First-principles data

With PBEsol, we obtain for Ba3Ge4 (Immm) a formation enthalpy of -0.60 eV per atom.
Calculations on cubic Hf$_{3}$Pb (Pm$\bar{3}$m) with PET-OMat-S (machine-learned potential) yield a cell volume per atom of 22.4 Å3/atom.
With HSE06, we obtain for rhombohedral In$_{5}$N$_{2}$As$_{2}$Sb (R3m) (under uniaxial strain of -2% in the [0001] direction) a calculated energy band gap of 0.00 eV.
Calculations on Ta₄MoRuC₂N₄ (#8) (biaxially strained by +0.5% in the (001) plane) with r²SCAN yield a density of states within about 0.4 eV of the Fermi energy of 0.408 states/eV per atom, an elastic strain energy of 0.766 meV/atom and an average in-plane normal stress (+ tensile, − compressive) of 2.265 GPa.